Calculated properties

* hydroxylated hexagonal La2O3(0001), with 10.0 OH per nm², reaction O-AlMe(OiPr)* + H2O → O-Al(OH)(OiPr)* + CH4 (co-reactant's ligand exchange; following O-H* + AlMe2(OiPr) → O-AlMe(OiPr)* + CH4; the grafted Al is bonded to one O and one OH of the surface), 1.20 nm² cell: r2SCAN+rVV10 (remark: this method missed its lab check on barriers) activation barrier from the adsorbed state 1.10 eV, E_TS − E(separated reactants) 0.30 eV, reverse barrier from the adsorbed products 2.12 eV
* α-cristobalite SiO2(101) with 4.9 Q3 silanols (single Si-OH) per nm², reaction O-Mn(C5H5)* + H2O → O-Mn(OH)* + CpH (co-reactant's ligand exchange; following O-H* + MnCp2 → O-Mn(C5H5)* + CpH; the grafted Mn is bonded to one O and one OH of the surface), cell cross-section 1.63 nm² parallel to the surface: RPBE//r2SCAN+rVV10 (remark: r2SCAN+rVV10 missed its lab check on barriers; a lower path may exist; the reference surface isn't in its lowest form; the reference surface relaxed to a lower form) activation barrier from the adsorbed state 0.52 eV, E_TS − E(separated reactants) 0.23 eV, reverse barrier from the adsorbed products 0.56 eV, maximum uphill energy along the full pathway through desorption, from any state to any later one 0.52 eV
* dimerized Si0.5Ge0.5(100)-(2×1) with all dimer atoms singly capped by chlorine, etch step (*Ge)2SiCl2 + H(g) → (*Ge)SiHCl2 + *Ge• (H• breaking the Si-Ge back bond, from the Si side; once the site has reacted with 1 Cl2), site with one Si initially coordinated to two Cl (2.03, 2.09 Å) and two Ge (2.37, 2.43 Å), cleavage of its 2.43 Å bond, 1.22 nm² surface cell: HSE06-D3(BJ)//r2SCAN+rVV10 with a ωB97M-V cluster correction (remark: r2SCAN+rVV10 missed its lab check on barriers; a lower path may exist; for an etchant aimed at that atom, though a free one may go elsewhere; includes the strain of a crowded layer; one random arrangement of the alloy; semilocal DFT tends to lower or remove radicals' barriers; the saddle may be that of another motion) energy barrier from the adsorbed reactants to the transition state 0.12 eV, energy of the transition state with respect to the infinitely separated reactants 0.13 eV, reverse barrier height 1.85 eV, overall forward barrier (maximum energy rise between any two states in reaction order) 0.13 eV
* hydroxylated bixbyite Y2O3(111), with 3.1 bridging OH per nm², reaction O-H* + ZnEt2 → O-ZnEt* + C2H6 (first ligand exchange), 1.94 nm² cell: rev-vdW-DF2//r2SCAN+rVV10 (remark: r2SCAN+rVV10 missed its lab check on barriers) activation barrier from the adsorbed state 0.93 eV, E_TS − E(separated reactants) -0.10 eV, reverse barrier from the adsorbed products 1.13 eV, maximum uphill energy along the full pathway through desorption, from any state to any later one 0.93 eV
* Si(100)-(2×1), with one H on each dimer atom, etch step (*Si)2(*SiH)SiF + HF(g) → (*Si)(*SiH)SiF2 + *SiH (HF breaking the Si-Si back bond; doped with P; P in place of a subsurface Si, two bonds from the site), 1.18 nm² cell: rev-vdW-DF2//r2SCAN+rVV10 (remark: r2SCAN+rVV10 missed its lab check on barriers; a state is metallic, and so sensitive to the k-mesh; for very heavy doping, and the dopant's effect is uncertain by about 0.1 eV) energy barrier from the adsorbed reactants to the transition state 1.50 eV, energy of the transition state with respect to the infinitely separated reactants 1.14 eV, reverse barrier height 1.70 eV
* (111)-oriented germanium in which every top surface atom carries one H atom, etch step (*Ge)GeH2F → *GeH + GeHF(g) (GeHF leaving), computational cell spanning 1.25 nm² in the surface plane: HSE06-D3(BJ)//r2SCAN+rVV10 (remark: r2SCAN+rVV10 missed its lab check on barriers) kinetic barrier 1.71 eV, largest forward energy span between any two states of the reaction profile, including desorption 1.84 eV
* amorphous Si3N4 with F and NH surface densities of 4.3 and 4.3 nm⁻², respectively, etch step H(g) → H (on the site's neighbour N), with none of the surface's bonds parted (the first reaction of H• near the Si-N back bond (to *NH) of (*N)2(*NH)SiF), near the site: one N that starts bonded to H at 1.01, Si at 1.69 and Si at 1.71 Å, 1.16 nm² cell: HSE06-D3(BJ)//r2SCAN+rVV10 with a CCSD(T) cluster correction (remark: this method missed its lab check on barriers; another bond may react more easily; its edge-sharing tetrahedra may be unusually reactive; one patch of a glass that a learned potential made; one site of one small amorphous model; semilocal DFT tends to lower or remove radicals' barriers; the surface is metastable, as it has a lower form) energy barrier from the adsorbed reactants to the transition state 1.00 eV, energy of the transition state with respect to the infinitely separated reactants 0.99 eV, overall forward barrier (maximum energy rise between any two states in reaction order) 1.00 eV
* bare AlN(10-10), etch step *AlCl + HCl(g) → *AlCl-Cl + H (on 1 N), where Cl is shared with Al (HCl splitting its H-Cl bond; once the site has reacted with 1 HCl), 0.93 nm² cell: RPBE//r2SCAN+rVV10 (remark: not checked against measurements; a barrierless path may exist; a higher saddle may lie on the way; the molecule first splits at other atoms; the saddle covers only a later part of the step) activation barrier with respect to the path's initial configuration 0.31 eV, energy of the transition state with respect to the infinitely separated reactants -2.25 eV
* hydroxylated monoclinic HfO2 (-111) with terminal and bridging OH densities of 2.3 and 2.3 nm⁻² respectively, reaction O-H* + BBr3 → O-BBr2* + HBr (first ligand exchange), calculated in a cell of 1.31 square nanometers: rev-vdW-DF2//r2SCAN+rVV10 (remark: r2SCAN+rVV10 missed its lab check on barriers; a higher saddle may lie on the way; a lower path may exist; the products lie above the transition state; the saddle covers only a later part of the step) barrier height relative to the starting point of the path 0.50 eV, barrier height measured from the separated reactants -1.93 eV
* otherwise clean (001) surface of GaAs in the β2(2×4) structure, reaction SiH3* → SiH2* + H* (decomposition of an adsorbed fragment; the group's H moves to a surface As atom that is three or more bonds from its site, and its Si atom bonds to a surface Ga atom that is two bonds from its site) at a threefold atom at the trench's edge and the dimer atom that it bears (Ga-SiH3 and As-H), cell cross-section 2.55 nm² parallel to the surface: RPBE//r2SCAN+rVV10 (remark: r2SCAN+rVV10 missed its lab check on barriers) forward reaction barrier, E_a,fwd 1.72 eV, activation energy of the reverse reaction 0.71 eV
* (100) LiF, ligand transfer F* + SiCl4 → Cl* + SiFCl3, which hands Cl to a top Li atom (originally bonded to 5 F), simulation cell with a 1.18 nm² cross-section parallel to the surface: rev-vdW-DF2//r2SCAN+rVV10 (remark: r2SCAN+rVV10 missed its lab check on barriers; a higher saddle may lie on the way; a lower path may exist; the saddle covers only a later part of the step) intrinsic activation energy (relative to the adsorbed reactant) 0.99 eV, E_TS − E_separated reactants 0.69 eV, effective activation energy E_a,eff (largest uphill climb from any state to a later one, desorption included) 0.99 eV
* otherwise bare Ge(001)-(2×1), reaction I* + H* → HI(g) (recombinative desorption) at facing atoms of two dimer rows (Ge-I and Sn-H), cell cross-section 2.56 nm² parallel to the surface: r2SCAN+rVV10 (remark: this method missed its lab check on barriers; no saddle was found) forward reaction barrier, E_a,fwd 1.59 eV
* bare (110) surface of rutile GeO2, etch step *OH + *OH → *O + H2O(g) (H2O forming from OH and a neighbouring OH; once the site has reacted with 2 HF), computational cell spanning 1.07 nm² in the surface plane: r2SCAN+rVV10 (remark: not checked against measurements; sensitive to the slab's thickness; the initial surface may have a lower form) kinetic barrier 2.20 eV, reverse barrier from the adsorbed products 0.80 eV
* Ga-adatom-stabilized clean GaN(000-1)-(2×2) surface, reaction NH2N(CH3)2(g) → NH2* + N(CH3)2* (dissociative adsorption; NH2 goes to the N rest atom and N(CH3)2 to the Ga adatom) at an adatom and the nearest rest atom (bare Ga and bare N), cell cross-section 1.05 nm² parallel to the surface: RPBE//r2SCAN+rVV10 (remark: r2SCAN+rVV10 missed its lab check on barriers) activation barrier from the adsorbed state 1.37 eV, E_TS − E(separated reactants) 0.31 eV, activation energy of the reverse reaction 2.06 eV
* TeO2 in the amorphous state, reaction Te-O + HF → Te-F + H-O of one molecule with one Te-O bond, at the bond with the most stable TS found: rev-vdW-DF2 on r2SCAN+rVV10 geometries (remark: barely checked against measurements; a learned potential made the glass; probably about 0.2 eV too low, to judge by coupled cluster on molecules; the molecule may have easier ways to react) energy barrier relative to the most stable pre-reaction complex at the bond 0.44 eV
* amorphous Si2N2O with 1.7 × 10¹⁴ NH2/cm², 3.4 × 10¹⁴ OH/cm² and 3.4 × 10¹⁴ NH/cm², etch step (*NH)2(*O)SiF + HCl(g) → (*NH)2SiClF + *OH (HCl breaking the Si-O back bond), Si center with initial d(Si–F) = 1.59 Å, d(Si–O) = 1.64 Å and d(Si–N) = 1.69, 1.71 Å, breaking the 1.64 Å bond, cell area 1.18 nm²: rev-vdW-DF2//r2SCAN+rVV10 (remark: r2SCAN+rVV10 missed its lab check on barriers; a higher saddle may lie on the way; a proton is already shared or passed in the adsorbed state; its edge-sharing tetrahedra may be unusually reactive; one patch of a glass that a learned potential made; one site of one small amorphous model; the surface is metastable, as it has a lower form) energy barrier from the adsorbed reactants to the transition state 1.79 eV